compound	space group	case	functional	result
monoclinic ZrO₂	-	H at an interstitial site adjacent to a substitutional Y impurity at the Zr site, charge 0, C1 symmetry, local vibrational mode: the 2nd highest of 2, a bend or wag of H across its bond to O	r²SCAN	share of the mode's kinetic energy (on the defect's H) 0.85; share of the mode's kinetic energy (on an O 0.97 Å from the defect's H) 0.07
HfO2	Pca21	C on O's site next to interstitial H, charge -1, at a 4-fold site of O, C1 symmetry, local vibrational mode: the 2nd highest of 3, a bend or wag of H across its bond to C	r²SCAN	share of the mode's kinetic energy (on the defect's H) 0.97